Simulation summary

crystal & case & method & remark & 0 K thermochemical threshold energy [eV] \\
\hline
gas-phase dissociative ionization e⁻ + SeMe(NHMe) → Se(NHMe) + CH3⁺ + 2 e⁻ & - & r2SCAN-D4//ωB97X-D3(BJ) & not checked against measurements & 12.19 \\
the gas-phase dissociative electron attachment e⁻ + Cu(CO)3 → Cu(CO)2⁻ + CO & - & B2GP-PLYP-D3(BJ)//ωB97X-D3(BJ) & not checked against measurements & 0.14 \\
dissociative electron attachment to gas-phase C$_2$HF yielding F⁻ and C$_2$H & parent molecule: fluoroacetylene & PBE0-D3(BJ)//ωB97X-D3(BJ) & not checked against measurements & 2.43 \\
the gas-phase dissociative electron attachment e⁻ + CH2C≡CH → CH2C + CH⁻ & parent molecule: propargyl radical & r2SCAN-D4//ωB97X-D3(BJ) & not checked against measurements & 5.71 \\
the gas-phase dissociative ionization e⁻ + SbHCl2 → SbHCl⁺ + Cl + 2 e⁻ & - & PBE0-D3(BJ)//ωB97X-D3(BJ) & not checked against measurements & 11.80 \\
the gas-phase ion-pair formation e⁻ + Ru(Me-amd)2(CO)2 → Ru(Me-amd)2(CO)⁻ (rearranged) + CO⁺ + e⁻ & Me-amd: N,N'-dimethylacetamidinato & ωB97M-V//ωB97X-D3(BJ) & not checked against measurements & 15.02 \\
gas-phase dissociative ionization e⁻ + SnMe2F2 → SnMeF2⁺ + CH3 + 2 e⁻ & - & B2GP-PLYP-D3(BJ)//ωB97X-D3(BJ) & not checked against measurements & 11.24 \\
gas-phase dissociative ionization e⁻ + SiF3(OtBu) → SiF2(OtBu) + F⁺ + 2 e⁻ & - & PBE0-D3(BJ)//ωB97X-D3(BJ) & not checked against measurements & 24.20 \\
reaction PBr$_3$(g) + e⁻ → PBr$_2$⁺(g) + Br⁻(g) + e⁻ & - & ωB97M-V//ωB97X-D3(BJ) & not checked against measurements & 7.67 \\
gas-phase dissociative ionization e⁻ + ReMe4 → ReMe3 + CH3⁺ + 2 e⁻ & - & CCSD(T)//ωB97X-D3(BJ) & not checked against measurements & 12.46 \\
gas-phase dissociative ionization e⁻ + GaH(OEt) → GaH⁺ + OEt + 2 e⁻ & - & B2GP-PLYP-D3(BJ)//ωB97X-D3(BJ) & not checked against measurements; a structure keeps a stray imaginary mode & 10.77 \\
gas-phase dissociative ionization e⁻ + (SiMeCl2)2 → CH3SiClSiCl2CH3 + Cl⁺ + 2 e⁻ & parent molecule: 1,1,2,2-tetrachloro-1,2-dimethyldisilane & B2GP-PLYP-D3(BJ)//ωB97X-D3(BJ) & not checked against measurements & 17.55 \\
gas-phase electron-impact dissociative ionization WO(OH)$_2$ + e⁻ → OH⁺ + WO(OH) + 2e⁻ & - & PBE0-D3(BJ)//ωB97X-D3(BJ) & not checked against measurements & 18.04 \\
dissociative electron attachment to gas-phase SF$_2$Cl yielding Cl⁻ and SF$_2$ & - & PBE0-D3(BJ)//ωB97X-D3(BJ) & not checked against measurements & -2.17 \\
gas-phase electron-impact dissociative ionization BH(CO) + e⁻ → CO⁺ + BH + 2e⁻ & - & ωB97M-V//ωB97X-D3(BJ) & not checked against measurements; unsure, as CCSD(T) disagrees & 16.14 \\
the gas-phase dissociative electron attachment e⁻ + nBuOH → CH2CH2OH + C2H5⁻ & parent molecule: 1-butanol & PBE0-D3(BJ)//ωB97X-D3(BJ) & not checked against measurements & 3.97 \\